Simulation summary

Within PET-OMat-S (machine-learned potential), Mn substituting for Cu in L10 NiCu (space group P4/mmm) (1 in 16) is found to have a substitution energy of -0.46 eV.
ZrFePdSi2(100) (space group I-4m2) (slab thickness = 7.7 Å) was studied in GGA-PBE (remark: doubtful), where its surface energy equals 2.04 J/m2.
Within GGA-PBEsol, Pt2Pd3(010) (space group Immm) (slab thickness = 7.9 Å) is found to have a surface energy of 2.17 J/m2.
Within GGA-PBEsol, the (101) surface of L10 NiFe (space group P4/mmm) (10.1 Å film) is found to have a magnetic moment of 1.64 μB/atom.
CdInAlO4 (space group R3m) was studied in GGA-PBE, where its lowest optical phonon at the zone centre (negative if imaginary) equals 68.63 cm⁻¹.
Within GGA-PBE, ordered Mo0.5W0.5O3 (space group P4mm) is found to have a density of 5.403 g/cm³, a mean distance to the nearest neighbour of 1.822 Å, a lattice constant a of 5.331 Å, a lattice constant c of 4.063 Å, a mean distance from W to its 5 nearest neighbours of 1.883 Å and a mean distance from Mo to its 5 nearest neighbours of 1.867 Å.
Tungsten replacing niobium in Ta2NbN3 (space group P-6) (1 out of 6) was studied in GGA-PBE, where its substitution energy equals 2.50 eV.
Selenium replacing sulfur in vysotskite (PdS) (1 out of 16) was studied in BLYP (remark: doubtful: it includes the strain energy of another functional's geometry), where its substitution energy equals 0.33 eV.